Calculated properties

Calculations on thallium metaphosphate (TlPO₃) (P2₁) with r2SCAN+rVV10 yield a Wulff-shape surface energy Σγ_hkl A_hkl/ΣA_hkl of 0.33 J/m², an area fraction of the dominant facet family in the Wulff shape of 37 %, a flatness of the crystal's equilibrium form of 1.25, an elongation of the equilibrium crystal habit of 2.33, a sphericity of the Wulff shape of 0.80 and a formation energy at a particle size of 5 nm of -1.945 eV per atom.

With r2SCAN meta-GGA, we obtain for samaria (Sm₂O₃) (Cmc2₁) a Wulff-shape surface energy Σγ_hkl A_hkl/ΣA_hkl of 1.24 J/m², a flatness of the crystal's equilibrium form of 1.06 and a formation energy at a particle size of 5 nm of -3.538 eV per atom.